Simulation summary

| crystal | space group | case | theory | remark | formation energy [eV] |
|---|---|---|---|---|---|
| Sc3Ir2Zn | P4/mmm | neutral Ir-on-Zn antisite, 24-atom cell, from the pure elements | r²SCAN | - | -1.21 |
| ordered Sn0.3125Ge0.625Si0.0625 | P3m1, no. 156 | neutral missing Sn atom (VSn) (site 4 of 5), 48-atom cell, from the pure elements | LDA | doubtful | 1.56 |
| In6La5Y | C2/m, no. 12 | neutral missing In atom (VIn) (next to 6 In, 7 La and 1 Y), 24-atom cell, from the pure elements | GGA-PBEsol | doubtful: it relaxed to a cell whose proportions differ from the given one's by over 8% | 1.61 |
| AlMoNTi | P-3m1, no. 164 | neutral missing Mo atom (VMo), 32-atom cell, from the pure elements | HSE | doubtful: it includes the strain energy of another functional's geometry | 0.24 |
| AlAuCa | Pnma, no. 62 | neutral Al on the Ca site (AlCa), 24-atom cell, from the pure elements | r2SCAN+SOC | doubtful: it includes the strain energy of another functional's geometry | 1.72 |
| Mn2SnF6 | P-31m | neutral Mn vacancy, 27-atom cell, from the pure elements | r²SCAN | - | 2.40 |
| CHf3N3Zr | Pm-3m, no. 221 | neutral interstitial O (O_{i}), 32-atom cell, from the pure elements | MACE-MPA-0 (machine-learned potential) | - | -0.21 |
| Al5Co6Ta | Cmmm, no. 65 | neutral missing Co atom (VCo) (8-fold site), 36-atom cell, from the pure elements | r²SCAN | doubtful: it includes the strain energy of another functional's geometry | 1.43 |
| Au2InNi | P4/mmm, no. 123 | neutral Ni on the In site (NiIn), 32-atom cell, from the pure elements | LDA | doubtful: it includes the strain energy of another functional's geometry | 1.18 |
| Hf4O | R-3, no. 148 | neutral missing O atom (VO) (site 2 of 2), 30-atom cell, O-rich | GGA-PBEsol | - | 5.75 |
| BaTiV2O8 | C2/m | neutral Ba vacancy, 48-atom cell, from the pure elements | HSE | doubtful: it includes the strain energy of another functional's geometry | 12.36 |
| BaPd2Al9 | P6/mmm | neutral Pd vacancy, 24-atom cell, from the pure elements | vdW-DF3-opt1 | doubtful: it includes the strain energy of another functional's geometry | 1.80 |
| Zr2TiS6 | P-3m1 | neutral Ti vacancy, 36-atom cell, from the pure elements | PET-OMat-S (machine-learned potential) | doubtful: it includes the strain energy of another functional's geometry | 7.35 |
| ordered Mg0.375Zn0.625S0.625Te0.375 | P3m1, no. 156 | neutral missing Zn atom (VZn) (site 4 of 5), 48-atom cell, from the pure elements | WC | doubtful: it includes the strain energy of another functional's geometry | 2.76 |
| La2CuGa4Al3 | P-4m2 | neutral La vacancy, 30-atom cell, from the pure elements | r2SCAN+rVV10 | doubtful: it includes the strain energy of another functional's geometry | 3.95 |
| Ag3InLa3 | P-1, no. 2 | neutral interstitial B (B_{i}), 28-atom cell, from the pure elements | HSE | doubtful: it includes the strain energy of another functional's geometry | 0.59 |
| AgCu4PdSn2 | Pm, no. 6 | neutral Sn on the Pd site (SnPd), 32-atom cell, from the pure elements | r²SCAN | - | 2.29 |
| Al2Mg2Se3Te2 | P-3m1, no. 164 | neutral interstitial Xe (Xe_{i}), 63-atom cell, from the pure elements | r²SCAN | doubtful: it includes the strain energy of another functional's geometry | 3.81 |
| Cd2Te3Zn | Pm, no. 6 | neutral missing Te atom (VTe) (site 4 of 6), 24-atom cell, from the pure elements | GGA-PBEsol | - | 2.58 |
| Pd5Pt3 | R-3m, no. 166 | neutral Pt on the Pd site (PtPd) (site 1 of 3), 32-atom cell, Pt-rich | r²SCAN | - | -0.06 |
| ORb2 | R-3m, no. 166 | neutral interstitial H (H_{i}), 24-atom cell, Rb-rich | HSE | doubtful: it includes the strain energy of another functional's geometry | -1.20 |
| CGe7Si8 | Pmm2, no. 25 | neutral missing Ge atom (VGe) (site 3 of 5), 32-atom cell, from the pure elements | optPBE-vdW | doubtful: it includes the strain energy of another functional's geometry | 2.20 |
| In2MgO6Sn | R3, no. 146 | neutral missing Sn atom (VSn), 40-atom cell, from the pure elements | PET-OMat-S (machine-learned potential) | - | 10.42 |
| Al3Ti | R-3m, no. 166 | neutral Al on the Ti site (AlTi), 36-atom cell, Ti-rich | PET-OMat-S (machine-learned potential) | - | 0.12 |
| Ca4Pd3Rh | P4/mmm, no. 123 | neutral missing Pd atom (VPd) (site 3 of 3), 32-atom cell, from the pure elements | PET-OMat-S (machine-learned potential) | - | 0.81 |
| SnSi5 | Cmc21 | neutral Li interstitial, 36-atom cell, Sn-rich | WC | doubtful: it includes the strain energy of another functional's geometry | -0.35 |
| AgSbTe2 | P-3m1, no. 164 | neutral Ag on the Sb site (AgSb) (site 1 of 2), 36-atom cell, from the pure elements | GGA-PBEsol | - | -0.30 |
| Hf2Se3 | P-31c, no. 163 | neutral missing Hf atom (VHf) (site 2 of 3), 40-atom cell, Hf-rich | vdW-DF-C09 | doubtful: it includes the strain energy of another functional's geometry | 0.46 |
| CdHg3Te7Zn3 | R3m, no. 160 | neutral Zn on the Hg site (ZnHg) (site 2 of 3), 42-atom cell, from the pure elements | MS1 | doubtful: it includes the strain energy of another functional's geometry | -0.41 |
| ordered Sn0.5Ge0.1Si0.4 | Cm, no. 8 | neutral Ge on the Si site (GeSi) (next to 4 Sn), 30-atom cell, from the pure elements | PET-MAD-S 1.6 (machine-learned potential) | - | -0.27 |
| Mo3NbSe8 | P-6m2, no. 187 | neutral missing Se atom (VSe) (site 4 of 4), 36-atom cell, from the pure elements | rev-vdW-DF2 | - | 3.10 |
| Al6CoRu5 | P4/mmm, no. 123 | neutral missing Ru atom (VRu) (site 3 of 3), 24-atom cell, from the pure elements | r2SCAN+SOC | - | 1.47 |